{"formula": "cubic RhSBr", "sg": "F-43m, cubic", "xc": "r²SCAN", "effective mass of electrons [mₑ]": 0.48}
{"formula": "monoclinic C15H22O2", "sg": "P2_1, monoclinic", "xc": "r²SCAN+rVV10", "effective mass of electrons [mₑ]": 8.10}
{"formula": "trigonal LaScAs2O8", "sg": "P-3m1, trigonal", "xc": "r²SCAN", "effective mass of electrons [mₑ]": 1.30}
{"formula": "Sr7CaPd2O12", "sg": "R32", "xc": "r²SCAN", "effective mass of electrons [mₑ]": 4.00}
{"formula": "LiNiPaO4", "sg": "Imma", "xc": "r²SCAN+U", "effective mass of electrons [mₑ]": 12.00}
{"formula": "SrPbSiS4", "sg": "P21/m", "xc": "r²SCAN+rVV10", "effective mass of electrons [mₑ]": 0.90}
{"formula": "orthorhombic Mn2O9P2", "sg": "Pnma, orthorhombic", "xc": "r²SCAN+U", "effective mass of electrons [mₑ]": 2.70}
{"formula": "monoclinic ReBrCl6", "sg": "C2/c, monoclinic", "xc": "r²SCAN+rVV10", "effective mass of electrons [mₑ]": 8.10}
{"formula": "orthorhombic K4IBr2Cl", "sg": "Imma, orthorhombic", "xc": "r²SCAN+rVV10", "effective mass of electrons [mₑ]": 0.40}
{"formula": "monoclinic NaCuS2O8", "sg": "C2/m, monoclinic", "xc": "r²SCAN", "effective mass of electrons [mₑ]": 5.60}
{"formula": "UH4I5", "sg": "I4", "xc": "r²SCAN+rVV10", "effective mass of electrons [mₑ]": 4.90}
{"formula": "holmium aluminum garnet (Al5Ho3O12)", "xc": "r²SCAN", "effective mass of electrons [mₑ]": 1.00}
{"formula": "alpha-yttrium pyrosilicate", "xc": "r²SCAN", "effective mass of electrons [mₑ]": 0.72}
{"formula": "monoclinic VMnRbI6", "sg": "C2, monoclinic", "xc": "r²SCAN+U+rVV10", "effective mass of electrons [mₑ]": 6.20}
{"formula": "triclinic C26H28O4", "sg": "P-1, triclinic", "xc": "r²SCAN+rVV10", "effective mass of electrons [mₑ]": 6.20}
{"formula": "monoclinic K2RbBAs2", "sg": "C2/c, monoclinic", "xc": "r²SCAN+rVV10", "effective mass of electrons [mₑ]": 0.57}